Task: estimate the scalar-relativistic r2SCAN result for an isolated pair of neutral Sc and Pd atoms (lowest electronic state found, spin-unrestricted).
Answer: net number of unpaired electrons at 0.6 Å 3, net number of unpaired electrons at 0.7 Å 1, net number of unpaired electrons at 0.8 Å 1, net number of unpaired electrons at 0.9 Å 1, net number of unpaired electrons at 1 Å 1 and net number of unpaired electrons at 1.1 Å 1

Q: What does scalar-relativistic r2SCAN give for an isolated pair of neutral Na and Cl atoms (lowest electronic state found, spin-unrestricted)?
A: The net number of unpaired electrons at 0.35 Å is 4, the net number of unpaired electrons at 0.4 Å is 4, the net number of unpaired electrons at 0.45 Å is 2, the net number of unpaired electrons at 0.5 Å is 0.00, the net number of unpaired electrons at 0.6 Å is 0.00 and the net number of unpaired electrons at 0.7 Å is 0.00.

Q: What does scalar-relativistic LDA give for an isolated pair of neutral Ne and Rh atoms (lowest electronic state found, spin-unrestricted) (remark: unlike r2SCAN's)?
A: The net number of unpaired electrons at 2 Å is 1, the net number of unpaired electrons at 2.2 Å is 1, the net number of unpaired electrons at 2.4 Å is 1, the net number of unpaired electrons at 2.6 Å is 1 and the net number of unpaired electrons at 2.8 Å is 1.

Task: estimate the scalar-relativistic r2SCAN result for the titanium–krypton neutral-atom pair in isolation (lowest-energy state found, separate α and β spatial orbitals).
Answer: net number of unpaired electrons at 2.6 Å 4, net number of unpaired electrons at 2.8 Å 4 and net number of unpaired electrons at 3 Å 4

Task: estimate the scalar-relativistic CCSD(T) result for the selenium–ruthenium neutral-atom pair in isolation (lowest-energy state found, separate α and β spatial orbitals) (remark: unlike r2SCAN's).
Answer: net number of unpaired electrons at 1.2 Å 0.00 and net number of unpaired electrons at 1.8 Å 0.00

Task: estimate the scalar-relativistic r2SCAN result for the carbon–scandium neutral-atom pair in isolation (lowest-energy state found, separate α and β spatial orbitals).
Answer: net number of unpaired electrons at 0.1 Å 3, net number of unpaired electrons at 0.125 Å 3, net number of unpaired electrons at 0.2 Å 3, net number of unpaired electrons at 0.25 Å 1, net number of unpaired electrons at 0.3 Å 1 and net number of unpaired electrons at 0.35 Å 1

Task: estimate the scalar-relativistic MP2 result for the silicon–manganese neutral-atom pair in isolation (lowest-energy state found, separate α and β spatial orbitals) (remark: unlike r2SCAN's).
Answer: net number of unpaired electrons at 1 Å 1, net number of unpaired electrons at 1.4 Å 1, net number of unpaired electrons at 1.5 Å 1 and net number of unpaired electrons at 1.6 Å 1

Task: estimate the scalar-relativistic r2SCAN result for the carbon–lead neutral-atom pair in isolation (lowest-energy state found, separate α and β spatial orbitals).
Answer: net number of unpaired electrons at 0.2 Å 0.00, net number of unpaired electrons at 0.25 Å 0.00, net number of unpaired electrons at 0.3 Å 0.00, net number of unpaired electrons at 0.35 Å 0.00, net number of unpaired electrons at 0.4 Å 0.00 and net number of unpaired electrons at 0.45 Å 0.00

Q: What does scalar-relativistic Hartree-Fock give for the helium–chromium neutral-atom pair in isolation (lowest-energy state found, separate α and β spatial orbitals) (remark: unlike r2SCAN's)?
A: The net number of unpaired electrons at 1.2 Å is 6.

Task: estimate the scalar-relativistic ωB97M-V result for the ruthenium–antimony neutral-atom pair in isolation (lowest-energy state found, separate α and β spatial orbitals) (remark: unlike r2SCAN's).
Answer: net number of unpaired electrons at 0.6 Å 1

Task: estimate the scalar-relativistic MP2 result for the phosphorus–chromium neutral-atom pair in isolation (lowest-energy state found, separate α and β spatial orbitals) (remark: less sure, as one determinant describes the pair poorly; unlike r2SCAN's).
Answer: net number of unpaired electrons at 1.1 Å 5

Q: What does scalar-relativistic r2SCAN give for an isolated pair of neutral Sc and Nb atoms (lowest electronic state found, spin-unrestricted)?
A: The net number of unpaired electrons at 0.3 Å is 4, the net number of unpaired electrons at 0.35 Å is 4, the net number of unpaired electrons at 0.4 Å is 4, the net number of unpaired electrons at 0.45 Å is 2, the net number of unpaired electrons at 0.5 Å is 0.00 and the net number of unpaired electrons at 0.6 Å is 0.00.

Task: estimate the scalar-relativistic ωB97M-V result for the helium–xenon neutral-atom pair in isolation (lowest-energy state found, separate α and β spatial orbitals) (remark: unlike r2SCAN's).
Answer: net number of unpaired electrons at 0.125 Å 0.00

Task: estimate the scalar-relativistic ωB97M-V result for the zinc–selenium neutral-atom pair in isolation (lowest-energy state found, separate α and β spatial orbitals) (remark: unlike r2SCAN's).
Answer: net number of unpaired electrons at 0.5 Å 0.00

Q: What does scalar-relativistic r2SCAN give for the oxygen–mercury neutral-atom pair in isolation (lowest-energy state found, separate α and β spatial orbitals)?
A: The net number of unpaired electrons at 1.8 Å is 0.00 and the net number of unpaired electrons at 2 Å is 2.

Q: What does scalar-relativistic MP2 give for the molybdenum–tin neutral-atom pair in isolation (lowest-energy state found, separate α and β spatial orbitals) (remark: less sure, as one determinant describes the pair poorly; unlike r2SCAN's)?
A: The net number of unpaired electrons at 1.5 Å is 2.

Q: What does scalar-relativistic MP2 give for the phosphorus–potassium neutral-atom pair in isolation (lowest-energy state found, separate α and β spatial orbitals) (remark: unlike r2SCAN's)?
A: The net number of unpaired electrons at 0.7 Å is 0.00.

Task: estimate the scalar-relativistic r2SCAN result for the sodium–xenon neutral-atom pair in isolation (lowest-energy state found, separate α and β spatial orbitals) (remark: spin-contaminated, so the true ground state's may differ).
Answer: net number of unpaired electrons at 0.6 Å 1

Q: What does scalar-relativistic Hartree-Fock give for an isolated pair of neutral Kr and Rh atoms (lowest electronic state found, spin-unrestricted) (remark: unlike r2SCAN's)?
A: The net number of unpaired electrons at 0.35 Å is 3, the net number of unpaired electrons at 2.2 Å is 3 and the net number of unpaired electrons at 2.4 Å is 3.

Q: What does scalar-relativistic r2SCAN give for an isolated Al⁰–Al⁰ atom pair (lowest-energy state found, separate α and β spatial orbitals)?
A: The net number of unpaired electrons at 1.1 Å is 2, the net number of unpaired electrons at 1.2 Å is 2, the net number of unpaired electrons at 1.3 Å is 2, the net number of unpaired electrons at 1.4 Å is 2, the net number of unpaired electrons at 1.5 Å is 2 and the net number of unpaired electrons at 1.6 Å is 2.

Q: What does scalar-relativistic r2SCAN give for the zinc–yttrium neutral-atom pair in isolation (lowest-energy state found, separate α and β spatial orbitals) (remark: spin-contaminated, so the true ground state's may differ)?
A: The net number of unpaired electrons at 2.8 Å is 1.

Q: What does scalar-relativistic MP2 give for the selenium–zirconium neutral-atom pair in isolation (lowest-energy state found, separate α and β spatial orbitals) (remark: less sure, as one determinant describes the pair poorly; unlike r2SCAN's)?
A: The net number of unpaired electrons at 1.2 Å is 2.

Q: What does scalar-relativistic r2SCAN give for the beryllium–vanadium neutral-atom pair in isolation (lowest-energy state found, separate α and β spatial orbitals)?
A: The net number of unpaired electrons at 0.35 Å is 1, the net number of unpaired electrons at 0.4 Å is 1, the net number of unpaired electrons at 0.45 Å is 1, the net number of unpaired electrons at 0.5 Å is 1, the net number of unpaired electrons at 0.6 Å is 1 and the net number of unpaired electrons at 0.7 Å is 1.

Q: What does scalar-relativistic Hartree-Fock give for the fluorine–argon neutral-atom pair in isolation (lowest-energy state found, separate α and β spatial orbitals) (remark: unlike r2SCAN's)?
A: The net number of unpaired electrons at 0.1 Å is 3, the net number of unpaired electrons at 0.15 Å is 1, the net number of unpaired electrons at 0.2 Å is 1, the net number of unpaired electrons at 0.25 Å is 1 and the net number of unpaired electrons at 0.4 Å is 3.